DFT results

hafnium titanium nitride Hf2TiN in P63/mmc, hexagonal, (20-23) surface plane by r2SCAN -> surface energy 2.1 J/m^2
Ru-Ir compound Ru4Ir3 in R-3m, rhombohedral, (01-12) surface plane by r2SCAN -> surface energy 3.0 J/m^2
scandium iron silicide Sc2Fe3Si in P63/mmc, hexagonal, (0001) surface plane by r2SCAN -> surface energy 2.2 J/m^2
seligmannite (PbCuAsS3), (0 1 1) surface plane by r2SCAN+rVV10 -> surface energy 0.5 J/m^2
Sc2CS in R-3m, rhombohedral, (10-14) surface plane by r2SCAN -> surface energy 1.0 J/m^2
copper magnesium vanadium oxide CuMg2V2O8 in P21/c, monoclinic, (0 1 1) surface plane by r2SCAN+U+rVV10 -> surface energy 1.2 J/m^2
olivine-type Mg2SnS4, (1 2 1) surface plane by r2SCAN -> surface energy 0.5 J/m^2
hafnium niobium nitride Hf4NbN5 in P-6m2, hexagonal, (10-12) surface plane by r2SCAN -> surface energy 1.9 J/m^2